Simulation summary

* InGaZnO$_{4}$ (amorphous), O atom (bonded to 2 In and 1 Ga; to 2 In and 2 Ga without the defect; 3.30 Å from the defect) at an O vacancy holding two H (charge 0; as two H on metals; the missing O was bonded to 1 Ga and 3 Zn; nearest metals Zn at 1.7 Å, Zn at 1.9 Å, Zn at 2.5 Å, Ga at 3.1 Å and In at 3.4 Å): HSE06 on r²SCAN geometries (remark: such values missed their lab check; a learned potential made the glass) nuclear quadrupole coupling constant C_Q of ¹⁷O 4.67 MHz